Li2BiNbO6 (R-3), (11-20) surface, 5.1 Å film by HSE06@PBE => calculated band gap 2.81 eV
Ta₂BP (No. 166), (112̄0)-oriented surface, film 10.0 angstroms in thickness by revPBE => calculated band gap 0.00 eV
BiLuO3 (P3m1) by PBE => calculated band gap 1.98 eV
ScNbN₂Br₂ (No. 25), freestanding sheet, thickness 1 layer by HSE06 => calculated band gap 1.79 eV
ordered Ba₀.₅Sr₀.₅ZrO₃ (No. 121) by HSE06@PBE => calculated band gap 5.32 eV
LaYNb2O8 (C2) by LDA => calculated band gap 3.68 eV
ordered Hg₀.₅Zn₀.₅S (No. 156), (112̄0)-oriented surface, film 5.9 angstroms in thickness by HSE06@PBE => calculated band gap 2.80 eV
Sc₃InO₆ (No. 7) by SCAN => calculated band gap 4.39 eV